{"compound": "SrLa₃MgAlO₈", "space_group": "Amm2", "system": "holes", "method": "r2SCAN + spin-orbit coupling", "Seebeck coefficient at 300 K (doping 1e+18 per cm³) [μV/K]": 701, "Seebeck coefficient at 300 K (doping 1e+19 per cm³) [μV/K]": 502, "Seebeck coefficient at 300 K (doping 1e+20 per cm³) [μV/K]": 305, "Seebeck coefficient at 300 K (doping 1e+21 per cm³) [μV/K]": 118}
{"compound": "Pd₃TlH", "space_group": "Pm-3m", "system": "conduction electrons", "method": "HSE06 + spin-orbit coupling", "Seebeck coefficient at 300 K (doping 1e+18 per cm³) [μV/K]": 8, "Seebeck coefficient at 300 K (doping 1e+19 per cm³) [μV/K]": 8, "Seebeck coefficient at 300 K (doping 1e+20 per cm³) [μV/K]": 8, "Seebeck coefficient at 300 K (doping 1e+21 per cm³) [μV/K]": 5}